DFT results

| Compound | System | Method | Remark | Result |
|---|---|---|---|---|
| V at the Cu(111)/TiN(111) coincidence interface with N-terminated TiN | A = 0.66 nm² per solute, coincidence lattice of 4:3 surface meshes, azimuthal rotation 30°, TiN strained by -2.4% and -2.4% | RPBE | not checked against measurements; an idealized interface, with no sites tried inside the TiN; the two sides sheared, so it depends on the coverage | segregation energy from a substitutional site in bulk Cu (negative if bound) (most stable site) -2.31 eV |
| F at the coincidence-site-lattice (CSL) interface of Cu(111) and trigonal Ta<sub>2</sub>N(0001) with Ta termination | solute occupying the most compressed Cu site, one per 0.72 nm², surface cells matched 13:9, rotated by 13.9°, Ta<sub>2</sub>N strained -1.2% and -1.2% | DFT (r2SCAN) | not checked against measurements; an idealized interface, with no sites tried inside the Ta2N | segregation energy from a substitutional site in bulk Cu (negative if bound) -1.18 eV |
| Re segregant at the Ta-terminated Cu(111)/WC-type TaN(0001) coincidence interface | A = 0.66 nm² per solute, coincidence lattice of 4:3 surface meshes, azimuthal rotation 30°, TaN strained by -0.6% and -0.6% | RPBE | not checked against measurements; an idealized interface, with no sites tried inside the TaN | segregation energy from a substitutional site in bulk Cu (negative if bound) (most stable site) -1.34 eV |